Calculated properties

| Formula | Symmetry | Method | Result |
|---|---|---|---|
| ErFe9Ge2 | #141 | PBE | unit-cell parameter a 10.08 Å; c lattice constant 6.294 Å |
| Au$_{2}$Zr$_{2}$MnF$_{14}$ | No. 12 | PBE+U | unit-cell parameter a 9.251 Å; lattice parameter b 6.714 Å; c lattice constant 9.756 Å; cell angle beta (conventional cell) 90.30 degrees |